SiH2(NHtBu)2 adsorbed on bare Cu2O(111), molecular adsorbate, areal density 0.81 nm⁻²; rev-vdW-DF2//r2SCAN+rVV10 (remark: not checked against measurements; at best metastable, as a reacted form is lower in r2SCAN+rVV10); adsorption energy (negative if bound): -1.68 eV
BN (F-43m), C on B's site, net spin 1 μB at charge 0 and 0 μB at charge -1; HISS (remark: one charge is never the lowest (negative U); such values missed their lab check); emission width at 0 K (hole capture at charge -1): 0.87 eV